First-principles data

bare anatase TiO2(101), reaction Ti(dmae)2* + Hdmae(g) → Ti(dmae)3* + H* (on O) (dmae = 2-dimethylaminoethoxide) at a top Ti atom (originally bonded to 5 O), 1.55 nm² cell by ωB97M-V//r2SCAN+rVV10 (remark: not checked against measurements; a state may be metastable; crowded by its periodic images) → reaction energy of the ligand's uptake -0.58 eV
fluorinated m-ZrO2(-111) with 18.0 F/nm², reaction ZrCl2* + F* + SiCl4(g) → ZrCl3* + SiFCl3(g) at a top Zr atom (originally bonded to 6 F; already out on the surface, 6.4 Å from its lattice site), on a reconstructed surface, cell area 1.33 nm² by ωB97M-V//r2SCAN+rVV10 (remark: not checked against measurements; the surface has many rebuilt forms, and lower ones may exist; the surface is metastable, as it has a lower form) → reaction energy of the ligand's uptake -0.26 eV
glassy ZrF4, reaction ZrBr3* + F* + HBr(g) → ZrBr4* + HF(g) at a top Zr atom (originally bonded to 6 F), cell area 1.39 nm² by r2SCAN+rVV10 (remark: not checked against measurements; a state may be metastable; one site of one small amorphous model) → reaction energy of the ligand's uptake 0.73 eV
CuCl (110), reaction Cu* + Cl* + CH3SH(g) → Cu(SCH3)* + HCl(g) at a top Cu atom (originally bonded to 3 Cl), cell area 1.60 nm² by HSE06-D3(BJ)//r2SCAN+rVV10 (remark: not checked against measurements; the whole slab distorted, so it may not be the real surface) → reaction energy of the ligand's uptake -0.42 eV
glassy GaF3, reaction Ga* + F* + HCOOH(g) → Ga(HCOO)* + HF(g) at a top Ga atom (originally bonded to 5 F), cell area 1.39 nm² by HSE06-D3(BJ)//r2SCAN+rVV10 (remark: not checked against measurements; one site of one small amorphous model) → reaction energy of the ligand's uptake -0.40 eV
SnF4 (001), reaction Sn(SCH3)* + F* + CH3SH(g) → Sn(SCH3)2* + HF(g) at a top Sn atom (originally bonded to 6 F), cell area 1.65 nm² by RPBE//r2SCAN+rVV10 (remark: not checked against measurements; a state may be metastable) → reaction energy of the ligand's uptake 0.65 eV
fluorinated MgO(111), with 13.1 F per nm², reaction Mg* + F* + SiCl4(g) → MgCl* + SiFCl3(g) at a top Mg atom (originally bonded to 3 O and 3 F), cell area 1.22 nm² by r2SCAN+rVV10 (remark: not checked against measurements) → reaction energy of the ligand's uptake 0.17 eV
CuCl2(001), reaction Cu(acnac)* + Cl* + Hacnac(g) → Cu(acnac)2* + HCl(g) (acnac = 4-iminopent-2-en-2-olate) at a top Cu atom (originally bonded to 4 Cl), 1.67 nm² cell by r2SCAN+rVV10 (remark: not checked against measurements; a lower magnetic state may exist; a state is an ion pair, not a neutral adsorbed molecule; a state may be metastable; an electron also moves, which the equation doesn't show; its electronic state is in doubt) → reaction energy of the ligand's uptake 0.01 eV
β-ZrF4(100) plus one ZrF4 formula unit, reaction ZrI* + F* + SiI4(g) → ZrI2* + SiFI3(g) at the added Zr atom (originally bonded to 6 F), cell area 1.54 nm² by ωB97M-V//r2SCAN+rVV10 (remark: not checked against measurements) → reaction energy of the ligand's uptake -0.16 eV
surface-fluorinated α-Al2O3(0001), 10.2 F nm⁻², reaction Al(CF3COO)* + F* + CF3COOH(g) → Al(CF3COO)2* + HF(g) at a top Al atom (originally bonded to 3 F and 3 O), on a reconstructed surface, cell area 1.37 nm² by rev-vdW-DF2//r2SCAN+rVV10 (remark: not checked against measurements; the surface has many rebuilt forms, and lower ones may exist) → reaction energy of the ligand's uptake -0.20 eV
ZnF2 (110), reaction Zn(PMe3)* + PMe3(g) → Zn(PMe3)2* at a top Zn atom (originally bonded to 5 F), cell area 1.65 nm² by RPBE//r2SCAN+rVV10 (remark: not checked against measurements; a state may be metastable) → reaction energy of the ligand's uptake 0.00 eV
BaF2 (111), reaction Ba* + TMEDA(g) → Ba(TMEDA)* (TMEDA = tetramethylethylenediamine) at a top Ba atom (originally bonded to 7 F), cell area 1.48 nm² by ωB97M-V//r2SCAN+rVV10 (remark: not checked against measurements) → reaction energy of the ligand's uptake -0.97 eV
fluorinated rutile SnO2(110) surface with F coverage of 9.3 nm⁻², reaction Sn* + F* + C2H6(g) → Sn(C2H5)* + HF(g) at a top Sn atom (originally bonded to 5 O and 1 F), cell area 1.29 nm² by RPBE//r2SCAN+rVV10 (remark: not checked against measurements; a state may be metastable; sensitive to the slab's thickness) → reaction energy of the ligand's uptake 0.68 eV
(111) face of β-PbF2, reaction Pb* + F* + C2H6(g) → Pb(C2H5)* + HF(g) at a top Pb atom (originally bonded to 7 F), cell area 1.35 nm² by r2SCAN+rVV10 (remark: not checked against measurements; may include a rearrangement of the surface) → reaction energy of the ligand's uptake 2.24 eV
six-coordinate site of α-AlF3(01-12), reaction Al(CH3COO)2* + F* + CH3COOH(g) → Al(CH3COO)3* + HF(g) at a top Al atom (originally bonded to 6 F), cell area 1.92 nm² by ωB97M-V//r2SCAN+rVV10 (remark: not checked against measurements; a state may be metastable) → reaction energy of the ligand's uptake 0.10 eV
MnCl2(10-14), reaction Mn(OCH3)* + Cl* + CH3OH(g) → Mn(OCH3)2* + HCl(g) at a top Mn atom (originally bonded to 5 Cl), 1.58 nm² cell by ωB97M-V//r2SCAN+rVV10 (remark: not checked against measurements) → reaction energy of the ligand's uptake 0.52 eV
FeF3(01-12) surface at its five-coordinated site, reaction Fe* + F* + Hhfac(g) → Fe(hfac)* + HF(g) at a top Fe atom (originally bonded to 5 F), cell area 1.33 nm² by rev-vdW-DF2//r2SCAN+rVV10 (remark: not checked against measurements) → reaction energy of the ligand's uptake -0.51 eV
chlorinated monoclinic HfO2(-111) surface at a Cl coverage of 9.2 nm⁻², reaction Hf(SCH3)3* + Cl* + CH3SH(g) → Hf(SCH3)4* + HCl(g) at a top Hf atom (originally bonded to 4 O and 3 Cl), cell area 1.31 nm² by RPBE//r2SCAN+rVV10 (remark: not checked against measurements; includes the strain of a crowded layer; may include a rearrangement of the surface) → reaction energy of the ligand's uptake 1.10 eV
fluorinated bixbyite Y2O3(111), with 3.1 F per nm², reaction Y* + F* + SiH4(g) → YH* + SiH3F(g) at a top Y atom (originally bonded to 3 O and 3 F), 1.94 nm² cell by ωB97M-V//r2SCAN+rVV10 (remark: not checked against measurements) → reaction energy of the ligand's uptake 1.28 eV